Simulation summary

LAK on r2SCAN geometries run on a-In–Ga–Zn–O with cation ratio In:Ga:Zn = 3:2:1, In atom (bonded to 6 O at 2.11 to 2.42 Å), defect-free, quenched sample 7 (remark: such values missed their lab check, which had only other elements; a learned potential made the glass) finished: quadrupole coupling C_Q of ¹¹⁵In = -104 MHz
r2SCAN run on a-In-Zn-O (cation ratio In:Zn = 1:2), In atom (bonded to 5 O; 3.36 Å from the defect) at an O vacancy (charge +2; the missing O was bonded to 2 In and 2 Zn; nearest metals Zn at 2.2 Å, In at 2.5 Å, In at 2.6 Å, Zn at 2.7 Å and Zn at 3.1 Å) (remark: such values missed their lab check, which had only other elements; a learned potential made the glass) finished: quadrupole coupling C_Q of ¹¹⁵In = -138 MHz, field-gradient asymmetry η = 0.84
r2SCAN run on a-In-Ga-O (cation ratio In:Ga = 3:1), In atom (bonded to 6 O; 3.24 Å from the defect) at interstitial H (charge -1; as H on metal; nearest metals In at 1.9 Å, In at 2.0 Å, Ga at 2.7 Å, In at 3.2 Å and In at 3.2 Å) (remark: such values missed their lab check, which had only other elements; a learned potential made the glass; usually not the lowest form at this charge; includes a lasting rearrangement of the glass) finished: quadrupole coupling C_Q of ¹¹⁵In = -93 MHz, field-gradient asymmetry η = 0.85
HSE06 on r2SCAN geometries run on amorphous In-Ga-Zn oxide (In:Ga:Zn = 2:1:1), In atom (bonded to 5 O; to 6 O without the defect; 3.84 Å from the defect) at an O vacancy with one H 2.1 Å away (charge -1; as H on metal; the missing O was bonded to 2 In and 1 Ga; the metals nearest to the vacant site are Ga at 1.5 Å, In at 1.7 Å, In at 2.3 Å, Ga at 3.8 Å and In at 3.9 Å) (remark: such values missed their lab check, which had only other elements; a learned potential made the glass; metals trap two of the electrons, and in HSE06 such forms are almost never as stable as charge +1) finished: quadrupole coupling C_Q of ¹¹⁵In = 285 MHz
LAK on r2SCAN geometries run on amorphous In-Ga-Zn oxide (In:Ga:Zn = 2:3:1), In atom (bonded to 5 O at 2.10 to 2.16 Å), defect-free, quenched sample 6 (remark: such values missed their lab check, which had only other elements; a learned potential made the glass) finished: quadrupole coupling C_Q of ¹¹⁵In = 116 MHz
LAK on r2SCAN geometries run on amorphous In-Ga-Zn oxide (In:Ga:Zn = 10:1:1), In atom (bonded to 6 O; to 5 O without the defect; 2.84 Å from the defect) at an O vacancy holding two H (charge +2; as one H on metal and a hydroxyl; the missing O was bonded to 2 In and 1 Ga; nearest metals Ga at 1.8 Å, In at 2.0 Å, In at 2.3 Å, In at 3.2 Å and In at 3.5 Å) (remark: such values missed their lab check, which had only other elements; a learned potential made the glass) finished: quadrupole coupling C_Q of ¹¹⁵In = -197 MHz
LAK on r2SCAN geometries run on a-In–Ga–Zn–O with cation ratio In:Ga:Zn = 4:1:1, In atom (bonded to 6 O; 3.50 Å from the defect) at an O vacancy with one H 3.2 Å away (charge -1; as H on metal; the missing O was bonded to 2 In, 1 Ga and 1 Zn; the metals nearest to the vacant site are Ga at 1.5 Å, In at 1.9 Å, In at 2.1 Å, Ga at 3.7 Å and In at 3.8 Å) (remark: such values missed their lab check, which had only other elements; a learned potential made the glass; it may ionize in a larger cell; metals trap two of the electrons, and in HSE06 such forms are almost never as stable as charge +1; includes a lasting rearrangement of the glass) finished: quadrupole coupling C_Q of ¹¹⁵In = -161 MHz
HSE06 on r2SCAN geometries run on amorphous In-Zn oxide (In:Zn = 1:1), In atom (with a share of the trapped electrons; neighbours O at 2.08, 2.12, 2.47 and 2.56 Å; nearest metal Zn at 2.54 Å; 1.86 Å from the defect) at an O vacancy holding one H (charge -1; as H on metal; the missing O was bonded to 1 In and 2 Zn; nearest metals Zn at 1.7 Å, In at 1.9 Å, Zn at 2.0 Å, Zn at 3.1 Å and Zn at 3.4 Å) (remark: such values missed their lab check, which had only other elements; a learned potential made the glass; it may ionize in a larger cell; metals trap two of the electrons, and in HSE06 such forms are almost never as stable as charge +1) finished: quadrupole coupling C_Q of ¹¹⁵In = -475 MHz, field-gradient asymmetry η = 0.75
r2SCAN run on glassy In₂O₃, In atom (bonded to 6 O; 3.62 Å from the defect) at interstitial H (charge +1; as a hydroxyl; nearest metals In at 2.6 Å, In at 2.6 Å, In at 2.6 Å, In at 2.7 Å and In at 2.8 Å) (remark: such values missed their lab check, which had only other elements; a learned potential made the glass) finished: quadrupole coupling C_Q of ¹¹⁵In = 170 MHz, field-gradient asymmetry η = 0.52
HSE06 on r2SCAN geometries run on a-In-Ga-O (cation ratio In:Ga = 1:2), In atom (bonded to 5 O; to 6 O without the defect; 2.28 Å from the defect) at an O vacancy (charge +2; the missing O was bonded to 3 In and 1 Ga; nearest metals In at 2.3 Å, In at 2.3 Å, Ga at 2.5 Å, In at 2.9 Å and Ga at 3.6 Å) (remark: such values missed their lab check, which had only other elements; a learned potential made the glass; includes a lasting rearrangement of the glass) finished: quadrupole coupling C_Q of ¹¹⁵In = 185 MHz
HSE06 on r2SCAN geometries run on InGaZnO₄ quenched into the amorphous state at 3 K ps⁻¹, In atom (bonded to 6 O; 3.58 Å from the defect) at an O vacancy holding one H (charge -1; as H on metal; the missing O was bonded to 2 Ga and 2 Zn; nearest metals Ga at 1.6 Å, Zn at 1.7 Å, Zn at 2.0 Å, Ga at 2.5 Å and Zn at 3.4 Å) (remark: such values missed their lab check, which had only other elements; a learned potential made the glass; it may ionize in a larger cell; metals trap two of the electrons, and in HSE06 such forms are almost never as stable as charge +1) finished: quadrupole coupling C_Q of ¹¹⁵In = 160 MHz
r2SCAN with semicore states run on a-In-Ga-O (cation ratio In:Ga = 2:1), In atom (bonded to 6 O at 2.08 to 2.41 Å), defect-free, quenched sample 8 (remark: such values missed their lab check, which had only other elements; a learned potential made the glass) finished: quadrupole coupling C_Q of ¹¹⁵In = 329 MHz
LAK on r2SCAN geometries run on a-In–Ga–Zn–O with cation ratio In:Ga:Zn = 3:1:1, In atom (bonded to 5 O; 3.92 Å from the defect) at an O vacancy holding two H (charge +2; as one H on metal and a hydroxyl; the missing O was bonded to 1 In and 2 Ga; nearest metals Ga at 1.9 Å, Ga at 2.2 Å, In at 2.8 Å, In at 3.4 Å and In at 3.5 Å) (remark: such values missed their lab check, which had only other elements; a learned potential made the glass; the sign means little, as η is near 1) finished: quadrupole coupling C_Q of ¹¹⁵In = 230 MHz
r2SCAN with semicore states run on amorphous In-Ga-Zn oxide (In:Ga:Zn = 2:1:3), In atom (bonded to 5 O at 2.09 to 2.17 Å), defect-free, quenched sample 7 (remark: such values missed their lab check, which had only other elements; a learned potential made the glass) finished: quadrupole coupling C_Q of ¹¹⁵In = 280 MHz
LAK on r2SCAN geometries run on a-In-Zn-O (cation ratio In:Zn = 2:1), In atom (bonded to 6 O; 3.48 Å from the defect) at an O vacancy (charge 0; the missing O was bonded to 1 In and 2 Zn; nearest metals Zn at 1.7 Å, In at 1.8 Å, Zn at 2.4 Å, In at 3.5 Å and In at 3.5 Å) (remark: such values missed their lab check, which had only other elements; a learned potential made the glass; includes a lasting rearrangement of the glass) finished: quadrupole coupling C_Q of ¹¹⁵In = -161 MHz
LAK on r2SCAN geometries run on amorphous In-Zn oxide (In:Zn = 1:5), In atom (bonded to 5 O; 2.84 Å from the defect) at an O vacancy holding one H (charge +1; as H on metal; the missing O was bonded to 2 In and 2 Zn; nearest metals Zn at 2.0 Å, In at 2.2 Å, Zn at 2.3 Å, In at 2.4 Å and In at 2.8 Å) (remark: such values missed their lab check, which had only other elements; a learned potential made the glass) finished: quadrupole coupling C_Q of ¹¹⁵In = 296 MHz
r2SCAN with semicore states run on amorphous In-Zn oxide (In:Zn = 5:1), In atom (bonded to 5 O at 2.01 to 2.26 Å), defect-free, quenched sample 5 (remark: such values missed their lab check, which had only other elements; a learned potential made the glass; the sign means little, as η is near 1) finished: quadrupole coupling C_Q of ¹¹⁵In = 257 MHz
LAK on r2SCAN geometries run on a-In-Ga-O (cation ratio In:Ga = 1:5), In atom (bonded to 6 O at 2.05 to 2.65 Å), defect-free, quenched sample 5 (remark: such values missed their lab check, which had only other elements; a learned potential made the glass) finished: quadrupole coupling C_Q of ¹¹⁵In = 391 MHz
LAK on r2SCAN geometries run on a-In–Ga–Zn–O with cation ratio In:Ga:Zn = 1:3:2, In atom (bonded to 5 O; to 6 O without the defect; 3.68 Å from the defect) at an O vacancy with one H 2.2 Å away (charge -1; as H on metal; the missing O was bonded to 3 Ga; the metals nearest to the vacant site are Ga at 1.6 Å, Ga at 1.6 Å, Ga at 2.5 Å, Ga at 3.2 Å and Ga at 3.3 Å) (remark: such values missed their lab check, which had only other elements; a learned potential made the glass; metals trap two of the electrons, and in HSE06 such forms are almost never as stable as charge +1) finished: quadrupole coupling C_Q of ¹¹⁵In = -419 MHz
r2SCAN run on amorphous In-Ga-Zn oxide (In:Ga:Zn = 5:1:3), In atom (with a share of the trapped electrons; neighbours O at 2.12, 2.15, 2.17 and 2.21 Å; nearest metal In at 2.91 Å; 3.73 Å from the defect) at an O vacancy holding one H (charge -1; as H on metal; the missing O was bonded to 2 In and 2 Zn; nearest metals Zn at 1.7 Å, Zn at 2.0 Å, In at 2.3 Å, In at 2.4 Å and Ga at 3.5 Å) (remark: such values missed their lab check, which had only other elements; a learned potential made the glass; it may ionize in a larger cell; metals trap two of the electrons, and in HSE06 such forms are almost never as stable as charge +1) finished: quadrupole coupling C_Q of ¹¹⁵In = -104 MHz, field-gradient asymmetry η = 0.15
LAK on r2SCAN geometries run on a-In-Zn-O (cation ratio In:Zn = 1:3), In atom (bonded to 6 O; 3.21 Å from the defect) at an O vacancy with one H 2.4 Å away (charge -1; as H on metal; the missing O was bonded to 1 In and 3 Zn; the metals nearest to the vacant site are In at 1.7 Å, Zn at 1.8 Å, Zn at 2.0 Å, Zn at 2.3 Å and In at 3.3 Å) (remark: such values missed their lab check, which had only other elements; a learned potential made the glass; it may ionize in a larger cell; metals trap two of the electrons, and in HSE06 such forms are almost never as stable as charge +1) finished: quadrupole coupling C_Q of ¹¹⁵In = -195 MHz
HSE06 on r2SCAN geometries run on a-In–Ga–Zn–O with cation ratio In:Ga:Zn = 3:1:2, In atom (bonded to 5 O; 3.76 Å from the defect) at interstitial H (charge +1; as a hydroxyl; nearest metals In at 2.4 Å, In at 2.4 Å, Ga at 2.4 Å, Zn at 2.6 Å and Zn at 3.2 Å) (remark: such values missed their lab check, which had only other elements; a learned potential made the glass) finished: quadrupole coupling C_Q of ¹¹⁵In = 118 MHz
LAK on r2SCAN geometries run on a-In–Ga–Zn–O with cation ratio In:Ga:Zn = 1:1:2, In atom (bonded to 5 O; 3.58 Å from the defect) at interstitial H (charge -1; as H on metal; nearest metals Zn at 1.6 Å, Ga at 1.7 Å, Ga at 3.5 Å, In at 3.5 Å and In at 3.6 Å) (remark: such values missed their lab check, which had only other elements; a learned potential made the glass; usually not the lowest form at this charge) finished: quadrupole coupling C_Q of ¹¹⁵In = 199 MHz
LAK on r2SCAN geometries run on a-In-Ga-O (cation ratio In:Ga = 1:1), In atom (bonded to 5 O; 3.66 Å from the defect) at interstitial H (charge -1; as a hydroxyl; nearest metals Ga at 2.3 Å, In at 2.6 Å, In at 2.7 Å, Ga at 2.7 Å and Ga at 2.7 Å) (remark: such values missed their lab check, which had only other elements; a learned potential made the glass; metals trap two of the electrons, and in HSE06 such forms are almost never as stable as charge +1; includes a lasting rearrangement of the glass; the sign means little, as η is near 1) finished: quadrupole coupling C_Q of ¹¹⁵In = -217 MHz
r2SCAN with semicore states run on a-In–Ga–Zn–O with cation ratio In:Ga:Zn = 1:4:1, In atom (bonded to 6 O at 2.09 to 2.60 Å), defect-free, quenched sample 4 (remark: such values missed their lab check, which had only other elements; a learned potential made the glass) finished: quadrupole coupling C_Q of ¹¹⁵In = 266 MHz